Simulation summary

formula; space group; system; theory; remark; net spin moment of the cell [μB]; largest spin moment on one atom [μB]
TlP5; Pmc21; Si substituting for P (site 4 of 8), 1 in 20; DD-RSH-CAM; doubtful; 0.000; 0.000